Simulation summary

Compound, Space group, Method, Result, measured
Ru2MgO8, P1, r2SCAN+rVV10, magnetic Curie temperature 47 K; TMF 64 K; Weiss temperature θW 64 K; total magnon bandwidth W_mag 28 meV; spin wave stiffness parameter Dsw 95 meV Å²; micromagnetic exchange stiffness 0.43 pJ/m, -
PdF3, R-3c, DFT-r2SCAN, magnetic Curie temperature 325 K; TMF 498 K; Weiss temperature θW 498 K; total magnon bandwidth W_mag 649 meV, "PdF3 (LiSbF6 type, R-3): Curie-Weiss temperature = 13 K; PdF3 (R-3): Curie temperature = 10 K"